Cu5Zn4Te3O18 (C2/c)
functional: r2SCAN shifted to the HSE06 gap
refractive index at long wavelengths: 2.06
electronic permittivity: 4.23
refractive index at 589 nm: 2.15
birefringence at long wavelengths: 0.072
birefringence at 589 nm: 0.081
Abbe number: 11